According to r2SCAN with HSE06 band edges, the point defect Cl(S) in sodium metathioborate [R-3c, #167] (site 18e at 0.24 0 0.25, in the growth that favours it most) (remark: further charges may be stable) has a formation energy with Fermi level in mid gap of 1.75 eV.